DFT results

At the LDA level, LiTiPtAl in #216 shows a mean atomic volume of 13.7 Å^3/atom.
According to r2SCAN, ordered ZnS$_{0.5}$Te$_{0.5}$ in #160 has a mean atomic volume of 23.9 Å^3/atom.
According to r2SCAN-L, BeHg2Cd2S5 in Imm2 has a mean atomic volume of 23.3 Å^3/atom.
At the PET-MAD-S 1.6+D3(BJ) (machine-learned potential) level, HfZrS$_{2}$Se$_{2}$ in #8 (uniaxial strain ε = +2% along [010]) shows a mean atomic volume of 24.2 Å^3/atom.